2H-WSe2 in P63/mmc, interstitial As by r2SCAN+rVV10 => Q_Bader(As), q = +2 0.59 e, Q_Bader(As), q = 0 -0.22 e, Q_Bader(As), q = -1 -0.26 e
cubic perovskite STO, arsenic atom occupying a titanium lattice site (As_Ti) by r2SCAN (remark: this charge state isn't settled) => Q_Bader(As), q = -1 1.85 e
ordered PbZr0.5Ti0.5O3 in R3m, arsenic interstitial defect (As_i) by r2SCAN => Q_Bader(As), q = +5 2.24 e, Q_Bader(As), q = +3 1.43 e, Q_Bader(As), q = +2 1.13 e, Q_Bader(As), q = +1 0.81 e, Q_Bader(As), q = -1 -0.09 e
magnesium aluminate spinel in Fd-3m, arsenic interstitial defect (As_i) by r2SCAN (remark: the guest may have taken a host atom's site) => Q_Bader(As), q = -3 -2.22 e